At the PBEsol on rescaled r2SCAN geometries (VASP) level, Na interstitial at the (111) intrinsic stacking fault in carbon (Fd-3m) (charge +1, relative to its lowest site in the bulk) (remark: not checked against measurements) shows a site energy at 1.0 Å from the fault center with 6 C neighbors of -3.046 eV.
At the GGA-PBEsol level, the Mn impurity on the (0001) surface of elemental ruthenium (P63/mmc) (unreconstructed, with the B step (close-packed, with a triangular microfacet), on the vicinal (01-19) surface with terraces 10.5 Å wide on average, between A and B steps in turn, one Mn per 8.1 Å of step, relative to Mn in place of a top-layer Ru atom in the terrace's middle) (remark: not checked against measurements) shows a site energy for substitution of a step-edge Ru atom of -0.15 eV, a relative energy of the solute on a first-layer Ru lattice site at the base of the step of 0.14 eV, a site energy of the solute adsorbed at the step, with a bulk reservoir for the extra ruthenium atom of 0.17 eV and an energy of the terrace adatom site, with the extra Ru atom at its bulk chemical potential of 0.86 eV.
At the PBEsol on rescaled r2SCAN geometries (VASP) level, S on C's site at the quadruple Shockley stacking fault (4,4) on (0001) in SiC (P63mc) (4H polytype, Zhdanov numbers counted towards the Si face, charge 0, relative to its hexagonal site in the bulk) (remark: not checked against measurements; the charge may not stay on the guest; a lower structure may be missing) shows a segregation energy in a hexagonally stacked layer 0.9 Å from the fault centre towards the cation face of -0.678 eV, a site energy E_site in cubic (ABC) stacking at a distance of 1.6 Å from the central plane of the fault in the anion-face direction of -0.659 eV and a site energy ΔE in a cubic stacking environment, 3.5 Å from the centre of the planar defect towards the cation-terminated face of -0.906 eV.
According to HSE06 on r2SCAN geometries (VASP), Li interstitial at the (111) intrinsic stacking fault in aluminum monophosphide (F-43m) (charge +1, relative to its lowest site in the bulk on the polar fault's lower-energy side) (remark: not checked against measurements; uncertain by about 0.005 eV from the potential step across the fault) has a relative energy of the site coordinated by 3 P and 3 Al atoms, 1.7 Å from the fault centre towards the cation-terminated face of 0.096 eV and a site energy at 5.1 Å from the fault center toward the cation face, next to 4 P of 0.000 eV.